First-principles data

compound; symmetry; case; functional; remark; result
Se3Te2Zn5; No. 160; -; r²SCAN; -; mean atomic volume 25.0 Å³/atom
CoNi6Pt; No. 123; neutral platinum on the cobalt site, 32-atom host supercell; SOGGA; -; "density of states within about 0.4 eV of the Fermi energy 1.427 states/eV per atom; spin polarization P close to the Fermi level -55.88 %; net μ_spin per cell 22.14 μ_B; largest on-site spin moment 1.818 μ_B"
Co8In3Mn4Zn; No. 221; -; r²SCAN; doubtful; "Voigt–Reuss–Hill shear modulus 71.12 GPa; isotropic Young's modulus in the Voigt–Reuss–Hill (VRH) scheme 181.0 GPa; max. Γ phonon freq. (computed cell) 263.1 cm-1; orbital magnetic moment μL of the most magnetic species 0.010 μ_B; alloy formation enthalpy from the Fm-3m parent compounds MnCo2Zn and MnCo2In 4.864 meV per atom; ν_VRH 0.272"
Ag2CuPS4(100); No. 82; 8.3 Å slab; r²SCAN; -; conduction band minimum below the vacuum level 4.01 eV
Ti4V2C3N3; P3m1; -; HSEsol; -; density of states within about 0.4 eV of the Fermi energy 0.341 states/eV per atom
Al2As3In2Sb; No. 156; sulfur atom occupying an antimony lattice site, 1 in every 4 substituted; HSE06; -; "computed largest gap near EF 0.762 eV; computed HOMO-LUMO gap 0.000 eV"
As2Au3Ba6Sb; No. 71; -; PBEsol; -; ΔEf -0.94 eV/atom
InGa4P4As; Cm; (010) surface, 3.9 Å film; PBEsol; -; conduction band minimum below the vacuum level 3.75 eV
AuCuGa2O4; No. 187; platinum atom occupying a copper lattice site, 1 in every 4 substituted; BEEF-vdW; -; substitution energy E_sub 1.21 eV
TiNbCo4Al2; P-4m2; Ag substituting for Ti, 1 in 4; HSE06; doubtful; substitution energy E_sub 1.37 eV
strontium metasilicate (SrSiO3); No. 33; (010) face, 11.3 Å slab; HSE12s; -; VBM depth below vacuum 6.79 eV
AuGa2Sc3(110); No. 123; 7.2 Å slab; rev-vdW-DF2; -; workfunction 4.14 eV